DFT results

In2Cd2Te5 (P2_1, No. 4) was studied in r2SCAN+rVV10, where its volume equals 35.0 Å³ per atom.